Calculated properties

* otherwise H-saturated Si(001)(2×1) containing rebonded SB steps, reaction SiH3CH3(g) → SiH2CH3* + H* (dissociative adsorption) at the two atoms of the upper terrace's last dimer (bare Si and bare Si), 4.73 nm² slab cell: transition-state theory on HSE06-D3(BJ)//r2SCAN+rVV10 with a ωB97M-V cluster correction (remark: r2SCAN+rVV10 missed its lab check on barriers) lg(k/s⁻¹), adsorbed state → TS, at 800 °C 10.8, lg(k/s⁻¹), adsorbed state → TS, at 1000 °C 11.0